Within HSE, a neutral N vacancy defect (Vac_N) (site 4 of 4) in Sc6AlN7 (C2/m, #12) (42-atom supercell, referenced to the pure elements) (remark: doubtful: it includes the strain energy of another functional's geometry) is found to have a formation energy of 3.20 eV.
Within HSE, a neutral Se vacancy defect (Vac_Se) (next to 4 Zn) in ordered Cd0.375Zn0.625S0.625Se0.375 (P1, #1) (32-atom supercell, referenced to the pure elements) is found to have a formation energy of 4.01 eV.
Neutral antisite Si on the C sublattice (Si_C) (next to 3 Si and 1 Ti) in TiSi4C5 (I-4, #82) (40-atom supercell, referenced to the pure elements) was studied in r²SCAN, where its formation energy equals 3.56 eV.
A neutral W vacancy defect (Vac_W) (site 1 of 3) in NbW3SSe7 (Pm, #6) (24-atom supercell, referenced to the pure elements) was studied in PET-OMAD-S (machine-learned potential) (remark: doubtful: it includes the strain energy of another functional's geometry), where its formation energy equals 4.34 eV.